Simulation summary

Compound; Space group; System; Theory; Remark; Result
aqueous oxidation of the Ge-H bond of GeH(SiH3)2-H (a SiGe cluster model) by H2O2 with F⁻; -; 1 mol dm⁻³ preassociated etchant, 3 further water molecules treated explicitly, oxidation in one elementary step; r2SCAN-D4/SMD//B3LYP-D4; "this method missed its lab check; the change with temperature is unreliable; B3LYP-D4 and ωB97M-V disagree, so the saddle may be misplaced; ωB97M-V's barriers for Ge and SiGe are far above those from measured etch rates"; log10 of the Eyring rate constant per bond (s⁻¹) at 80 °C and 1 M preassociated etchant -2.1
OH on Se's site in free-standing monolayer SnSe (puckered); -; -; rev-vdW-DF2; "a carrier spreads over the cell; one charge is never the lowest in HSE06 (negative U); such values missed their lab check"; "trap level Et − Ev (+/0) 0.71 eV; trap depth Ec − Et (+/0) 0.30 eV; vacuum-referenced (+1/0) charge transition level -3.82 eV; trap level Et − Ev (0/−) 0.75 eV; trap depth Ec − Et (0/−) 0.26 eV; vacuum-referenced (0/-1) charge transition level -3.78 eV"
Mg3CdTe4; P-43m, no. 215; rhenium dopant on a magnesium site, alloy with ordered site occupancies; r2SCAN+rVV10; this charge state isn't settled; "nearest-neighbor Re-Te distance (charge state 0) 2.69 Å; magnitude of the Re displacement from its lattice site for defect charge 0 0.00 Å; nearest-neighbor Re-Te distance (charge state -1) 2.72 Å; magnitude of the Re displacement from its lattice site for defect charge -1 0.00 Å"
Zr(NEtMe)4 adsorbed on hydroxylated wurtzite ZnO(0001), with 5.6 bridging OH per nm²; -; intact molecule, surface coverage 0.69 nm^-2; r2SCAN+rVV10; "not checked against measurements; partly dissociated, with a bond stretched by over 18%; the slab has an unscreened polarization field; a bond of the surface opens"; Ead (negative values indicate attraction to the surface) -2.82 eV
B(OH)2-OSi(OH)3 + F⁻ reaction in water (B-O cleavage, borosilicate glass cluster model); -; 1 M etchant, 4 more waters treated explicitly, associative channel; ωB97M-V/SMD//B3LYP-D4; this method missed its lab check; "gas-phase electronic contribution to ΔG‡ at 25 °C 42.4 kJ/mol; continuum solvation correction ΔΔG_solv to the free-energy barrier at 25 °C 25.8 kJ/mol; ΔZPE‡ at 25 °C -5.3 kJ/mol; finite-temperature enthalpy correction to the Gibbs free energy barrier (without ZPVE) at 25 °C 0.2 kJ/mol; ΔG‡ − ΔH‡ at 25 °C (entropic term, −TΔS‡) 0.5 kJ/mol"
low-cristobalite SiO2(101) (single-silanol coverage: 4.9 nm⁻²); -; "band of the O-H stretch of hydrogen-bonded OH bonded to Si (the lower in wavenumber of 2 such; one mode per cell) at the reacting site after the step O-SiMe3* + SiH2(NEt2)2 → O-SiH2(NEt2)* + SiMe3(NEt2) (earlier: SiMe3(NMe2) binds at O-H and loses NMe2 as HNMe2), lateral cell size 1.6 nm²"; GGA-PBEsol; "such values missed their lab check in r2SCAN+rVV10; the product may have lower forms"; vibrational frequency in the harmonic approximation 2463 cm⁻¹
HfZrO4; Pc, no. 7; yttrium dopant on a zirconium site complexed with a carbon dopant on an oxygen site, alloy with ordered site occupancies, energetically preferred defect structure taken separately for each charge; HSE; not checked against measurements; "V_rel (q = +2, EF = VBM) 12.7 Å^3; V_rel (q = +2, EF = CBM) 16.2 Å^3"
O vacancy with one H inside, in amorphous InGeO (cation ratio In:Ge = 5:1); -; avg. over sites; DD-PBE0; "a learned potential made the glass; not checked against measurements"; "reaction energy per H for filling the vacancy from H2 gas (negative = favorable), charge state 0 when empty and +1 when filled, Fermi level at the CBM -0.17 eV; reaction energy per H for filling the vacancy from H2 gas (negative = favorable), charge state +2 when empty and +1 when filled, Fermi level at the CBM -0.48 eV"